Within PBEsol+D3(BJ), monoclinic SiH₄ [C2/c, no. 15] (at a pressure of 8 GPa) is found to have a median energy of the optical transitions of 6.999 eV.
tetragonal SnTe₃ [P4/nmm, no. 129] (initial symmetry P4/nmm) was studied in vdW-DF-cx, where its volume equals 31 Å³ per atom.
Within HSE06+D3(BJ), monoclinic C₁₈H₈N₄S₂ [C2/m, no. 12] (at a pressure of 1 GPa) is found to have a calculated band gap of 1.5 eV.
Within GW (G0W0 from PBE), Ga2In2P3As [Cmm2] (Cmm2 order) is found to have a calculated band gap of 1.3 eV.